Calculated properties

Compound, System, Theory, Remark, Binding energy offset of the gallium 2p3/2 photoemission peak from the substrate's own peak [eV]
bare (010) β-Ga2O3, "surface Ga atom (bonded to 3 O, and to Cl of the adsorbate; 0.1 Å below the adsorbate-free surface's top heavy atom; one of 2 alike) beside the adsorbed product of the step TiCl4 → TiCl3* + Cl*, at a coverage of 0.73/nm²", PBEsol ΔSCF on r²SCAN+rVV10 geometries, "its lab check passed, but had no case like this; the surface is metastable, as it has a lower form; the product may have lower forms", 0.62